r2SCAN+U gives trigonal Ba3 Ni2 O9 Se1 [P3m1] an energy lowering from the most stable collinear to a spiral spin structure of 0.7 meV per magnetic atom, a magnitude of the spin-spiral wave vector q of 440 ° per nm, a spin-spiral wavelength λ of 8 Å and a spin-spiral turn angle between the closest neighbors that turn, measured from collinear alignment of 60 degrees.
r2SCAN+U predicts that Fe2TiO5 [C2/m] has an energy lowering from the most stable collinear to a spiral spin structure of 8.7 meV per magnetic atom, a magnitude of the spin-spiral wave vector q of 426 ° per nm and a spin-spiral wavelength λ of 8 Å.
r²SCAN gives cubic Be1 Cu2 O4 [Fd-3m] an energy lowering from the most stable collinear to a spiral spin structure of 8.2 meV per magnetic atom, a magnitude of the spin-spiral wave vector q of 279 ° per nm, a spin-spiral wavelength λ of 13 Å and a spin-spiral turn angle between the closest neighbors that turn, measured from collinear alignment of 55 degrees.
r²SCAN gives Mn2Pd [Cmcm] an energy lowering from the most stable collinear to a spiral spin structure of 0.0 meV per magnetic atom, a magnitude of the spin-spiral wave vector q of 0 ° per nm, a spin-spiral turn angle between the closest neighbors that turn, measured from collinear alignment of 0.00 degrees and a portion of the energy cost of twisting the magnetic order offset by frustrated couplings of 15 %.
r2SCAN+U predicts that cubic F3 Mo1 [Pm-3m] has an energy lowering from the most stable collinear to a spiral spin structure of 0.0 meV per magnetic atom, a portion of the energy cost of twisting the magnetic order offset by frustrated couplings of 5 %, a spin-spiral turn angle between the closest neighbors that turn, measured from collinear alignment of 0.00 degrees and a magnitude of the spin-spiral wave vector q of 0 ° per nm.
r²SCAN gives tetragonal Al1 O4 Ru1 [I41md] an energy lowering from the most stable collinear to a spiral spin structure of 0.0 meV per magnetic atom, a magnitude of the spin-spiral wave vector q of 0 ° per nm, a spin-spiral turn angle between the closest neighbors that turn, measured from collinear alignment of 0.00 degrees and a portion of the energy cost of twisting the magnetic order offset by frustrated couplings of 65 %.
r2SCAN+rVV10 gives triclinic Mg1 O8 Ru2 [P1] an energy lowering from the most stable collinear to a spiral spin structure of 0.0 meV per magnetic atom, a portion of the energy cost of twisting the magnetic order offset by frustrated couplings of 0.00 %, a spin-spiral turn angle between the closest neighbors that turn, measured from collinear alignment of 0.00 degrees and a magnitude of the spin-spiral wave vector q of 0 ° per nm.
r2SCAN+U gives Ni3WO6 [R3] an energy lowering from the most stable collinear to a spiral spin structure of 0.0 meV per magnetic atom, a magnitude of the spin-spiral wave vector q of 0 ° per nm, a spin-spiral turn angle between the closest neighbors that turn, measured from collinear alignment of 0.00 degrees and a portion of the energy cost of twisting the magnetic order offset by frustrated couplings of 0.00 %.
r2SCAN+U gives rhombohedral Co1 Fe3 In3 O12 Sn1 [R3] an energy lowering from the most stable collinear to a spiral spin structure of 0.0 meV per magnetic atom, a portion of the energy cost of twisting the magnetic order offset by frustrated couplings of 10 %, a spin-spiral turn angle between the closest neighbors that turn, measured from collinear alignment of 0.00 degrees and a magnitude of the spin-spiral wave vector q of 0 ° per nm.
r²SCAN predicts that orthorhombic Gd2 Hf1 O5 [Cmcm] has an energy lowering from the most stable collinear to a spiral spin structure of 0.0 meV per magnetic atom, a spin-spiral turn angle between the closest neighbors that turn, measured from collinear alignment of 0.00 degrees and a magnitude of the spin-spiral wave vector q of 0 ° per nm.
r2SCAN+U predicts that trigonal Co1 O4 Zn3 [P3m1] has an energy lowering from the most stable collinear to a spiral spin structure of 2.2 meV per magnetic atom, a spin-spiral wavelength λ of 5 Å, a spin-spiral turn angle between the closest neighbors that turn, measured from collinear alignment of 77 degrees and a magnitude of the spin-spiral wave vector q of 746 ° per nm.
r2SCAN+U predicts that monoclinic ordered Na0.25Li0.75FeMoO5 [Cm] has an energy lowering from the most stable collinear to a spiral spin structure of 10.6 meV per magnetic atom, a magnitude of the spin-spiral wave vector q of 309 ° per nm, a spin-spiral wavelength λ of 12 Å and a spin-spiral turn angle between the closest neighbors that turn, measured from collinear alignment of 83 degrees.
r2SCAN+U gives hexagonal Cu1 Fe1 O5 Sc2 [P-6m2] an energy lowering from the most stable collinear to a spiral spin structure of 15.9 meV per magnetic atom and a magnitude of the spin-spiral wave vector q of 754 ° per nm.
r2SCAN+U gives monoclinic Al3 Li3 Mn1 O7 [Cm] an energy lowering from the most stable collinear to a spiral spin structure of 0.0 meV per magnetic atom, a spin-spiral turn angle between the closest neighbors that turn, measured from collinear alignment of 0.00 degrees and a magnitude of the spin-spiral wave vector q of 0 ° per nm.
r²SCAN predicts that orthorhombic TbMnO3 has an energy lowering from the most stable collinear to a spiral spin structure of 0.0 meV per magnetic atom, a magnitude of the spin-spiral wave vector q of 0 ° per nm, a spin-spiral turn angle between the closest neighbors that turn, measured from collinear alignment of 0.00 degrees and a portion of the energy cost of twisting the magnetic order offset by frustrated couplings of 85 %.
r2SCAN+U gives sillenite Bi25FeO40 [P23] an energy lowering from the most stable collinear to a spiral spin structure of 0.0 meV per magnetic atom, a spin-spiral turn angle between the closest neighbors that turn, measured from collinear alignment of 0.00 degrees and a magnitude of the spin-spiral wave vector q of 0 ° per nm.